DFT results

3C-SiC in No. 216, Sn_Si center, charge-neutral by PBEsol (partly with r2SCAN force constants) + T-matrix and Boltzmann transport (remark: the same calculation in r2SCAN missed its lab check; may not be converged in the phonon mesh; rough, as it's largely extrapolated to long waves; from a small supercell, whose images affect the defect strongly) => phonon thermal conductivity at 300 K and a defect density of 1 × 10²¹ cm⁻³ 65.5 W/m-K